Calculated properties

Within MS-B86bl, Zr substituting for Hf in ScHfCoZn (P4mm) (25% Zr) is found to have a density of states within about 0.4 eV of the Fermi energy of 0.577 states/eV per atom and a spin polarization near the Fermi level of 14.16 %.
Within r2SCAN+rVV10, the Al_Ni defect in NiZrGeAs (P4/nmm) (1/8 substitution) is found to have a density of states within about 0.4 eV of the Fermi energy of 0.449 states/eV per atom.
Within DFT-HSE06, the neutral Vac_Sn defect (8-fold site) in NbSn5 (Pmma) (24-atom supercell) is found to have a density of states within about 0.4 eV of the Fermi energy of 0.401 states/eV per atom.
The neutral Vac_Pt defect (5-fold site) in Ba2Pt3AuGa4 (P-4m2) (30-atom supercell) was studied in DFT-r2SCAN, where its density of states within about 0.4 eV of the Fermi energy equals 0.498 states/eV per atom.
The Nb_Ti defect in TiVAl2 (P4/mmm) (1/9 substitution) was studied in DFT-HSE06, where its density of states within about 0.4 eV of the Fermi energy equals 0.459 states/eV per atom.
The In_Ga defect in La6AuGa (C2/m) (1/4 substitution) was studied in r2SCAN+rVV10+SOC (remark: doubtful: the cells may differ in a second way, such as a distortion that only some of them made, so their differences needn't come from the stated change), where its density of states within about 0.4 eV of the Fermi energy equals 1.173 states/eV per atom.
A neutral Sc-on-Zr antisite in ScZrSi (P4/nmm) (24-atom cell) was studied in LDA (VWN), where its density of states within about 0.4 eV of the Fermi energy equals 0.834 states/eV per atom.
Within rMS-RPBEl, Nb6Ta5Ti (Immm) is found to have a density of states within about 0.4 eV of the Fermi energy of 1.460 states/eV per atom.